Computed values

Fr5Am2S4ICl8 (space group Immm) was studied in r2SCAN+rVV10, where its largest on-site spin moment (sphere-integrated) equals 5.56 μ_B. Within r²SCAN, K2IrF6 (space group P-3m1) is found to have a largest on-site spin moment (sphere-integrated) of 0.52 μ_B.